## TlAt (space group Fm-3m)
DFT-r2SCAN results
E_f: -0.84 eV atom⁻¹

## Ti₂Pt₂NiCuAl₂ (space group P4̄m2), gallium at the copper position (Ga_Cu), substitution level 1/4
r2SCAN+rVV10 results
remark: doubtful: it includes the strain energy of another functional's geometry
substitutional energy: 0.31 eV

## LaYInGa, film, in (110) orientation,, ca. 8 Å thick, outermost indium exchanged for thallium
HISS+SOC results
calculated band gap: 0.00 eV

## In5AlP2As4 (space group P3m1), Sb substituting for P (next to 3 Al and 1 In), 1 in 8
DFT-PBEsol results
substitutional energy: 0.37 eV

## Nb5Mo4 (space group I4/mmm), (100) surface, 14.4 Å film
DFT-r2SCAN results
mean nearest-neighbour distance: 2.708 Å
distance between the top and bottom atomic planes of the slab: 13.14 Å
minimum interatomic distance: 2.545 Å

## Cd2Hg3SeTe4 (space group C2)
Stillinger-Weber (force field) results
volume per atom: 32.5 Å³ per atom

## HfWMo₂Si₈ (space group Cmmm), neutral molybdenum monovacancy (V_Mo), periodic cell with 24 atoms
SOGGA results
electronic DOS in a window of about ±0.4 eV centered on the Fermi energy: 0.312 states/eV per atom

## Au₅Cu₃ (space group Cmmm)
DFT-r2SCAN results
unit-cell parameter a: 7.536 Å
b-axis length: 8.183 Å
c-axis length: 3.987 Å

## WPd₇Pt (space group Imm2)
PET-OMAD-S (machine-learned potential) results
Hill-averaged shear modulus G_H: 77.76 GPa
E_VRH: 208.6 GPa
highest Γ-point phonon frequency of the simulation cell: 222.5 cm-1
mixing enthalpy with respect to I4/mmm WPt₈ and I4/mmm WPd₈: -6.245 meV/atom
polycrystalline Poisson's ratio ν (Hill average): 0.341
longitudinal sound velocity v_l (polycrystalline): 4.764 km/s

## CaPdIn5 (space group P4/mmm), neutral In-on-Ca antisite, 28-atom cell, from the pure elements
DFT-HSE06 results
remark: doubtful: it includes the strain energy of another functional's geometry
formation enthalpy: 2.29 eV

## MgAu₅As (space group P4/mmm), silver at the gold position (Ag_Au) (10-fold site), substitution level 1/20
PET-OMat-S (machine-learned potential) results
substitutional energy: 0.06 eV

## Sr₅Cu₃ (space group Fmmm), neutral strontium monovacancy (V_Sr) (4-fold site), Cu-rich environment, 32 atoms per supercell
DFT-HSE06 results
remark: doubtful: it includes the strain energy of another functional's geometry
formation enthalpy: 0.31 eV